α-cristobalite SiO2(101) with 4.9 single silanols per nm², band of the O-C stretch of CH2 bonded to C and O (mixed with the C-C stretch of CH3 bonded to C; the 3rd highest in wavenumber of 3 such; one mode per cell) at the reacting site after the step O-H* + Hf(OEt)4 → O-Hf(OEt)3* + EtOH, 1.6 nm² cell
functional: r2SCAN+rVV10
remark: not checked against measurements; the product may have lower forms
infrared intensity (per cell, field normal to the surface): 18 km/mol